La₂Pt in Pnma
functional: PET-MAD-S 1.6 (machine-learned potential)
average volume per atom: 28 Å³ per atom